First-principles data

PBE0-D3(BJ)//ωB97X-D3(BJ) predicts that the gas-phase dissociative electron attachment e⁻ + WCl3Br → WCl3 + Br⁻ (remark: not checked against measurements) has a thermochemical threshold energy at 0 K of -0.01 eV. r2SCAN gives an O atom (bonded to 5 Zn; 2.92 Å from the defect) at interstitial H (charge -1; as H on metal; nearest metals Zn at 1.6 Å, In at 2.1 Å, Zn at 2.6 Å, Zn at 3.2 Å and Zn at 3.2 Å) in non-crystalline In-Zn oxide of metal composition In:Zn = 1:5 (remark: such values missed their lab check; a learned potential made the glass; usually not the lowest form at this charge) a quadrupole coupling C_Q of ¹⁷O of 1.17 MHz and a field-gradient asymmetry η of 0.39. transition-state theory on rev-vdW-DF2//r2SCAN+rVV10 predicts that the reaction Cl* + BuSH → SBu* + HCl (BuSH = butanethiol) on (101)-oriented α-cristobalite SiO₂ capped with 4.9 Cl atoms per nm² of surface (cell footprint 1.63 nm², gas pressure set to 10 Pa) (remark: this method missed its lab check on sticking probabilities) has a log10 of the net rate per site in s⁻¹, ignoring competing reactions (150 °C) of -14.0, a log10 of the net rate per site in s⁻¹, ignoring competing reactions (250 °C) of -11.5, a log10 of the net rate per site in s⁻¹, ignoring competing reactions (350 °C) of -9.9 and a log10 of the net rate per site in s⁻¹, ignoring competing reactions (450 °C) of -8.6. r2SCAN on r2SCAN+rVV10 geometries gives a Cl atom (no bond to the surface; accepting 3 H bonds from N) of reacted HCl (split into Cl (with no bond to the surface) and H (on N)) on (101̄0) face of beta-Si₃N₄ bearing 4.5 NH₂ and 4.5 NH species per square nanometre (coverage 0.76 × 10¹⁴ cm⁻²) (remark: other products may be lower) a Bader charge of Cl (ground state) of -0.81 e, a Bader charge of Cl (with the core hole, counting its charge) of 0.02 e and an adsorbate's gain of Bader electrons with the core hole (which overstates the charge transfer) of 0.17. r2SCAN gives one N atom replacing one O atom in amorphous In-Zn oxide (In:Zn atomic ratio 5:1) (in place of an O atom that was bonded to four In atoms at 2.08, 2.13, 2.17 and 2.27 Å) (remark: a learned potential made the glass; not checked against measurements, and a related check on crystals missed; a single hole may be bound too weakly; one site in one model) an effective correlation energy U of -0.01 eV. rev-vdW-DF2 gives adsorbed Al(N(CH₃)₂)3F on the Al-terminated (110) surface of γ-TiAl (remark: this method missed its lab check) a formation energy (against Al(s), CH4(g), NH3(g), HF(g) and H2(g)) of 0.58 eV. r2SCAN predicts that the Σ5 (110)/(7-10)[001] asymmetric tilt grain boundary in bcc Mo has a shortest Mo-Mo distance of 2.50 Å. r2SCAN gives Al-terminated D513 Pd2Al3(0001) with a flat, clean surface (cut leaving the top layer 1.02 Å over a (Pd) layer, smallest surface repeat unit) a relaxation of the top interlayer spacing (negative if it contracts) of -14.7 %. HSE06 on r2SCAN geometries predicts that an O atom (bonded to 4 In at 2.09 to 2.39 Å) in amorphous In-Ga-Zn-O (In:Ga:Zn = 2:2:1) (sample 7, generated by quenching, no defect introduced) (remark: such values missed their lab check; a learned potential made the glass) has a quadrupole coupling C_Q of ¹⁷O of -1.14 MHz. r2SCAN+rVV10 predicts that tricarbonyl(cycloheptatriene)molybdenum adsorbed on a full inhibitor layer of (dimethylamino)trimethylsilane (bound by SiMe3(NMe2) + H* → SiC3H9* + C2H7N; 2.7 per nm²), less one molecule per cell, on amorphous Al2O3 with 7.2 OH per nm² (1.11 nm² cell) (remark: not checked against measurements; one patch of a glass that a learned potential made; the slab has a lower form) has a molecular adsorption energy (negative if bound) of -1.02 eV. HSE06 on r2SCAN+rVV10 geometries predicts that a vacuum-separated HfO₂ (001) slab containing 6 cation planes and constructed from the non-centrosymmetric orthorhombic structure (space group Pca2_1) (polar axis c, with 2 × (O added as a peroxide) on each face per 26 Å² cell, faces named by its polarization as cut) (remark: not checked against measurements; the film left that phase as it relaxed, and what it became depends on the search; rough, as the bare film leaves this phase) has an energy change from the bare film (per O added as a peroxide, taking up O2, negative if favorable) of 0.493 eV. RPBE predicts that Al self-diffusion in bulk fcc Al (remark: the same calculation in r2SCAN missed its lab check) has a migration barrier of the Al vacancy of 0.60 eV and a migration barrier of the Al self-interstitial of 0.11 eV. PBEsol on r2SCAN geometries gives Te on N's site at the I2 stacking fault on (0001) in InN (P63mc) (charge +1) (remark: not checked against measurements) a segregation energy (on the site nearest the fault plane, negative if bound, from the side of the polar fault on which the guest's energy is lower) of -0.057 eV. PBEsol predicts that wurtzite GaN with Lu on 16.7% of the cation sites ((0001) film at -1% biaxial strain, one quasi-random Ga40Lu8N48 cell) (remark: not checked against measurements) has a lattice constant a of 3.236 Å and a lattice constant c of 5.279 Å. one-shot HSE06 on r2SCAN+rVV10 orbitals and geometries predicts that an isolated slab with 6 metal-atom layers built from bulk P21/c Hf₀.₅Zr₀.₅O₂ in the (111) orientation (bare, with alternating planes of hafnium and zirconium) (remark: not checked against measurements; the k-mesh can miss a band edge) has an ionisation energy (mean of both faces) of 7.88 eV, an electron affinity (mean of both faces) of 2.47 eV and a calculated band gap (counting any surface states) of 5.4 eV. B2GP-PLYP-D3(BJ)//ωB97X-D3(BJ) predicts that gaseous GaMe2(NC4H8) (name: dimethyl(pyrrolidino)gallium) has a vertical ionization energy of 7.82 eV.